La1 P1 S4 in P21/m was studied in r²SCAN with spin–orbit coupling, where its valence-band spin splitting equals 0.00 meV, its valence-band spin-splitting constant equals 0.00 eV Å, its magnitude of the conduction-band spin splitting equals 0.00 meV and its SOC-induced spin-splitting parameter α (conduction band) equals 0.00 eV Å.
Within DFT-r2SCAN, ZrTiPdCu intermetallic in P4mm is found to have a ΔH_f of -0.36 eV/atom.
Within DFT-r2SCAN, Nb5Pd4As4 in I4/m is found to have a R at λ = 450 nm of 50 %, a R at λ = 550 nm of 51 %, a R at λ = 633 nm of 50 % and a R at λ = 650 nm of 51 %.
Measurements on Ni(NO3)2·6H2O (P-1) find a formation enthalpy of -2223.4 kJ/mol for Ni(NO3)2(H2O)6 (298 K). Ni(NO3)2·6H2O in P-1 was studied in r²SCAN+U+rVV10, where its ΔH_f equals -0.94 eV/atom.
La2RhCu intermetallic in P21/m was studied in DFT-r2SCAN (remark: metallic, and in good metals electrons carry most of the heat), where its Pugh's ratio B/G equals 5.27, its longitudinal acoustic velocity equals 3.20 km/s, its shear-wave speed c_s equals 1.25 km/s, its average acoustic velocity equals 1.41 km/s, its Debye temp. equals 145 K and its minimum lattice contribution to the thermal conductivity equals 0.38 W/(m K).
Within r²SCAN+rVV10, BaAu2Bi4 intermetallic in P42/mnm is found to have a n(Bi 6p) per atom summed over filled states of 3.4 and a centroid of the occupied Bi 6p PDOS (E_F = 0) of -3.00 eV.
BaHgBr6 in P2/m was studied in r²SCAN+rVV10 shifted to the HSE06 gap, where its RI at 589 nm (along b) equals 1.92, its n(589 nm) at 43° from c equals 1.98 and its index of refraction at 34° to the a-axis for a wavelength of 589 nm equals 3.37.
Sc4CuZn intermetallic in P4/mmm was studied in DFT-r2SCAN, where its (ρλ)_max (worst transport axis) equals 24.0 ×10⁻¹⁶ Ω m² and its spin polarization P of the electric current equals -20 %.
Eu2RuRh4B4 in Fmmm was studied in DFT-r2SCAN, where its average Bader volume of Eu equals 17.5 Å³, its average Bader volume of Ru equals 17.6 Å³, its average Bader volume of Rh equals 16.2 Å³ and its average Bader volume of B equals 8.9 Å³.
scandium antimonide (Sc8Sb) in I4/mmm was studied in DFT-r2SCAN, where its main component V_zz of the EFG tensor at Sb equals -3.71 ×10²¹ V/m², its asymmetry parameter η of the Sb EFG tensor equals 0.00, its magnitude of the Sb quadrupole coupling constant equals 48.8 MHz and its highest nuclear quadrupole resonance frequency of antimony equals 14.6 MHz.
Within DFT-r2SCAN, ScMgPdPt intermetallic in P4mm is found to have a R at λ = 450 nm of 49 %, a R at λ = 550 nm of 53 %, a R at λ = 633 nm of 61 % and a R at λ = 650 nm of 62 %.
Within r²SCAN+rVV10, Ag2TeSe in Cm is found to have a density of states at the Fermi level of 0.20 per eV per atom.
TiTa2Se4S2 in P3m1 was studied in r²SCAN+rVV10, where its mass density equals 6.62 g/cm^3.
Gd3Cu4Sn4 in Immm was studied in DFT-r2SCAN, where its mean Bader effective charge Q_B of Gd equals 1.49 e, its mean Bader effective charge Q_B of Cu equals -0.35 e and its mean Bader effective charge Q_B of Sn equals -0.77 e.
Within DFT-r2SCAN, SrIrSn2 in P21/m is found to have a density of states at the Fermi level of 0.49 per eV per atom.
MgNbPt6 in P4/mmm was studied in DFT-r2SCAN, where its interband imaginary permittivity ε″ at 3 eV equals 26 and its interband imaginary permittivity ε″ at 5 eV equals 7.0.